Formula, Symmetry, Case, Method, Average volume per atom [Å^3/atom]
YPd5Si, P4/mmm, -, HISS, 16.2
monoclinic CdSSe₃Te₂Zn₅, Cm, -, HSE, 25.4
tetragonal In₂NiPdTi₂Zn₂, P4̄m2, -, vdW-DF-cx, 15.7
rhombohedral CdHgSe₂, R3m, -, GGA-PBEsol, 28.5
trigonal Al₃As₂P, P3m1, uniaxial strain ε = -1% along [11̄00], r²SCAN, 21.9
tetragonal BeMgS₄Zn₂, P4̄2m, -1.5% biaxial strain parallel to (100), GGA-PBEsol, 18.3
tetragonal K₂NiO₂Se₂Sr₂, I4/mmm, -, PET-OMat-S (machine-learned potential), 21.8
tetragonal O₅SSc₂Sr₃, P4/mmm, +0.75% biaxial strain parallel to (001), PET-MAD-S 1.6 (machine-learned potential), 16.3